formula & system & theory & remark & smallest-magnitude ¹¹⁹Sn A-tensor principal component [MHz] & principal ¹¹⁹Sn hyperfine coupling constant of intermediate magnitude [MHz] & largest-magnitude ¹¹⁹Sn A-tensor principal component [MHz] \\
\hline
rutile SnO$_2$ & Cd dopant on a Sn site, charge 0, spin 1, about D2h symmetry, nucleus: Sn with 6 O at 2.04 to 2.07 Å, 2.04 Å from the atom with the most spin, mean of 2 alike & HSE06 & the isotropic part lacks core polarization & 157 & 158 & 159 \\